Computed values

Ca6Ag2N in P21/c, no. 14 by r2SCAN meta-GGA -> worst-axis ρ_0λ 37.9 ×10⁻¹⁶ Ω m²
Ba3Au2Sn4 in C2/m by r2SCAN meta-GGA -> worst-axis ρ_0λ 98.9 ×10⁻¹⁶ Ω m²
HfRhPt in P63/mmc, no. 194 by r2SCAN meta-GGA -> worst-axis ρ_0λ 18.1 ×10⁻¹⁶ Ω m²
Ca2MnNi2 in C2/m, no. 12 by r2SCAN meta-GGA -> worst-axis ρ_0λ 34.4 ×10⁻¹⁶ Ω m²
Ir2CuB in Cmcm, no. 63 by r2SCAN meta-GGA -> worst-axis ρ_0λ 13.6 ×10⁻¹⁶ Ω m²
SrCu11 in I41/amd, no. 141 by r2SCAN meta-GGA -> worst-axis ρ_0λ 14.8 ×10⁻¹⁶ Ω m²
ZrV4Mo5 in P4/mmm by r2SCAN meta-GGA -> worst-axis ρ_0λ 14.6 ×10⁻¹⁶ Ω m²
La2Pd4Ga3Al in P-4m2, no. 115 by r2SCAN meta-GGA -> worst-axis ρ_0λ 30.9 ×10⁻¹⁶ Ω m²
AgAu5Zn6 in Immm by r2SCAN meta-GGA -> worst-axis ρ_0λ 10.3 ×10⁻¹⁶ Ω m²
SnTeSe4 in P2/m, no. 10 by r2SCAN+rVV10 -> worst-axis ρ_0λ 874 ×10⁻¹⁶ Ω m²
PtRh2Te2 in Ibam, no. 72 by r2SCAN meta-GGA -> worst-axis ρ_0λ 33.8 ×10⁻¹⁶ Ω m²
RuRhPt in I4mm by r2SCAN meta-GGA -> worst-axis ρ_0λ 8.92 ×10⁻¹⁶ Ω m²
MgAu3Zn2 in Cmmm, no. 65 by r2SCAN meta-GGA -> worst-axis ρ_0λ 11.6 ×10⁻¹⁶ Ω m²
MnNiRh4Ga2 in P4/mmm, no. 123 by r2SCAN meta-GGA -> worst-axis ρ_0λ 25.9 ×10⁻¹⁶ Ω m², current spin polarisation P 84 %
NiRhO2 in Pmmm, no. 47 by r2SCAN+U -> worst-axis ρ_0λ 29.6 ×10⁻¹⁶ Ω m²
Ba6Zn2Al in Immm, no. 71 by r2SCAN meta-GGA -> worst-axis ρ_0λ 70.2 ×10⁻¹⁶ Ω m², current spin polarisation P -7 %